DFT results

Crystal; System; Functional; Hirshfeld atomic charge of each Mg [e]; Lowest F Hirshfeld atomic charge [e]; Most positive Hirshfeld charge on a single F atom [e]; Unpaired spin population on each magnesium from Hirshfeld analysis; Lowest Hirshfeld spin population on a single F atom; Highest Hirshfeld atomic spin density on any F atom
gaseous [(MgF2)2]⁺; doublet, cation of: magnesium difluoride dimer; ωB97X-D3(BJ); 0.93; -0.31; -0.12; 0.01; 0.00; 0.49